DFT results

[transition-state theory on HSE06-D3(BJ)//r²SCAN+rVV10 with a CCSD(T) cluster correction] Si(110), with one H on each top Si atom, etch step (*Si)(*SiH)2SiH + H2O(g) → (*SiH)2SiH(OH) + *SiH (H2O breaking the Si-Si back bond), 1.25 nm² cell (remark: r2SCAN+rVV10 missed its lab check on barriers): common logarithm of the rate in s⁻¹ per empty site for crossing the barrier from the gas at 1 Torr and 25 °C = -23.9, common logarithm of the rate in s⁻¹ per empty site for crossing the barrier from the gas at 1 Torr and 250 °C = -12.6, common logarithm of the rate in s⁻¹ per empty site for crossing the barrier from the gas at 1 Torr and 600 °C = -6.4, log10(k/s⁻¹) for barrier crossing from the adsorbed state at 25 °C = -17.6
[transition-state theory on HSE06-D3(BJ)//r²SCAN+rVV10] otherwise clean AlN(10-10), reaction In(CH3)3(g) + NH2* → NH(In(CH3)2)* + CH4(g) (exchange with a surface group; the two bonds swap partners) at a surface Al atom, a neighbouring N bears H, 1.23 nm² cell (remark: not checked against measurements; the reference surface relaxed to a lower form; the surface rearranged as it relaxed): lg(r/s⁻¹) per free surface site, gas → TS, 1 Torr, 1100 °C = 2.3, lg(r/s⁻¹) per free surface site, gas → TS, 1 Torr, 1350 °C = 2.0, lg(r/s⁻¹) per free surface site, gas → TS, 1 Torr, 1600 °C = 1.7, log10(k/s⁻¹) from the adsorbed state at 1100 °C = 6.8, log10(k/s⁻¹) from the adsorbed state at 1350 °C = 7.8, log10(k/s⁻¹) from the adsorbed state at 1600 °C = 8.5
[transition-state theory on r²SCAN+rVV10] hydroxylated (101) surface of α-cristobalite SiO2, 4.9 OH nm⁻², all single silanols, reaction O-ZrCl3* + H2O → O-ZrCl2(OH)* + HCl (co-reactant's ligand exchange; following O-H* + ZrCl4 → O-ZrCl3* + HCl; the grafted Zr is bonded to one O and one OH of the surface), surface cell area 1.63 nm² (remark: this method missed its lab check on barriers; the products lie above the transition state): lg(r/s⁻¹) per free surface site, gas → TS, 1 Torr, 200 °C = 3.2, lg(r/s⁻¹) per free surface site, gas → TS, 1 Torr, 300 °C = 3.2, lg(r/s⁻¹) per free surface site, gas → TS, 1 Torr, 400 °C = 3.2, log10(k/s⁻¹) from the adsorbed state at 100 °C = 1.4, log10(k/s⁻¹) from the adsorbed state at 200 °C = 4.0, log10(k/s⁻¹) from the adsorbed state at 300 °C = 5.7
[transition-state theory on RPBE//r²SCAN+rVV10] otherwise hydrogen-covered silicon (001)-(2×1) surface, reaction SiH2Cl2(g) → SiHCl2* + H* (dissociative adsorption) at the two atoms of one dimer (bare Ge and bare Ge), surface cell area 2.36 nm² (remark: r2SCAN+rVV10 missed its lab check on barriers): lg(r/s⁻¹) per free surface site, gas → TS, 1 Torr, 400 °C = -4.6, lg(r/s⁻¹) per free surface site, gas → TS, 1 Torr, 600 °C = -3.2, lg(r/s⁻¹) per free surface site, gas → TS, 1 Torr, 800 °C = -2.3, lg(r/s⁻¹) per free surface site, gas → TS, 1 Torr, 1000 °C = -1.6
[transition-state theory on ωB97M-V//r²SCAN+rVV10] β-phase Si3N4(0001) with surface group densities of 6.0 nm⁻² (NH2) and 6.0 nm⁻² (NH), reaction N-SiH2(NEt2)* + NH3 → N-SiH2(NH2)* + HNEt2 (co-reactant's ligand exchange; following N-H* + SiH2(NEt2)2 → N-SiH2(NEt2)* + HNEt2; the grafted Si is bonded to one NH of the surface), surface cell area 1.50 nm² (remark: r2SCAN+rVV10 missed its lab check on barriers): lg(r/s⁻¹) per free surface site, gas → TS, 1 Torr, 100 °C = -15.6, lg(r/s⁻¹) per free surface site, gas → TS, 1 Torr, 200 °C = -11.9, lg(r/s⁻¹) per free surface site, gas → TS, 1 Torr, 300 °C = -9.5, lg(r/s⁻¹) per free surface site, gas → TS, 1 Torr, 400 °C = -7.8, log10(k/s⁻¹) from the adsorbed state at 100 °C = -8.2, log10(k/s⁻¹) from the adsorbed state at 200 °C = -4.0
[transition-state theory on RPBE//r²SCAN+rVV10] 4H-SiC(0001), with one H on each top Si atom, etch step (*C)3SiH + CH3(g) → (*C)3Si• + CH4(g) (CH3• taking H), 0.98 nm² cell (remark: r2SCAN+rVV10 missed its lab check on barriers; on the hexagonally stacked one of this polytype's two terraces; semilocal DFT tends to lower or remove radicals' barriers): common logarithm of the rate in s⁻¹ per empty site for crossing the barrier from the gas at 1 Torr and 25 °C = 0.6, common logarithm of the rate in s⁻¹ per empty site for crossing the barrier from the gas at 1 Torr and 250 °C = 2.3, common logarithm of the rate in s⁻¹ per empty site for crossing the barrier from the gas at 1 Torr and 600 °C = 3.3
[transition-state theory on RPBE//r²SCAN+rVV10] clean Ge(001)-2×1 at an in-plane strain of +1.5%, reaction Si2H6(g) → SiH3* + SiH3* (dissociative adsorption; the two halves go to facing atoms of two dimer rows) at whichever two nearby dimer atoms give the lowest path (bare Ge and bare Ge), surface cell area 2.64 nm² (remark: r2SCAN+rVV10 missed its lab check on barriers; a lower path may exist): lg(r/s⁻¹) per free surface site, gas → TS, 1 Torr, 300 °C = -11.5, lg(r/s⁻¹) per free surface site, gas → TS, 1 Torr, 400 °C = -9.6, lg(r/s⁻¹) per free surface site, gas → TS, 1 Torr, 500 °C = -8.2